At the HSEsol level, Be8Mg3SnTe12 [P1] shows a calculated bandgap of 1.26 eV.

According to PBE0, Ca15O32Si7TlY [Pm] (non-spin-polarized) has a calculated bandgap of 5.37 eV.

According to r2SCANh, Al6Cd5Cu6PdS18 [Cm] has a calculated bandgap of 0.59 eV.

At the r2SCANh level, K12RuS30Ti11 [P1] shows a calculated bandgap of 1.51 eV.

At the r2SCAN+rVV10 level, GaNaTe2 [C2/c] shows a calculated bandgap of 1.39 eV.

According to DFT (r2SCAN), Li3Mg2O6Ta [C2/m] has a calculated bandgap of 4.87 eV.

At the r2SCANh level, Ge6In14PdS28 [P-1] shows a calculated bandgap of 1.19 eV.

According to hybrid DFT (HSE06), strontium arsenate (Sr3(AsO4)2) [R-3m] has a calculated bandgap of 6.23 eV.